According to PBEsol on HSE06 geometries, a pair made of a substitutional lanthanum impurity at the hafnium site and a substitutional silicon impurity at the hafnium site in monoclinic HfO₂ in P2₁/c (charge 0, spin 1/2, about C1 symmetry, nucleus: Hf with 7 O at 2.04 to 2.23 Å, 2.17 Å from the atom with the most spin) (remark: a lower, rearranged state exists) has a net spin within the atom's Voronoi cell of -0.004 electrons.